* Al(CH₃)I* → AlI* + CH₃* on Mo(111): r²SCAN+rVV10//rev-vdW-DF2 (remark: this method puts whole depositions too far uphill) reaction energy (each species adsorbed separately) -0.10 eV
* amorphous SiO₂ with an areal fluorine density of 4.1 atoms/nm², etch step (*O)SiF3 + ClF3(g) → *OClF2 + SiF4(g) (ClF3 breaking the last Si-O back bond; once the site has reacted with 1 HF), at the Si atom initially coordinated to three F at 1.56, 1.57 and 1.57 Å and one O at 1.61 Å, breaking the 1.61 Å bond, 1.45 nm² supercell: rev-vdW-DF2//r²SCAN+rVV10 (remark: not checked against measurements; one patch of a glass that a learned potential made; one site of one small amorphous model; other bonds change too; the surface is metastable, as it has a lower form) reaction energy (from the separated reactants to the separated products) -0.03 eV, reaction energy (from the separated reactants to the adsorbed products, before desorption) -0.33 eV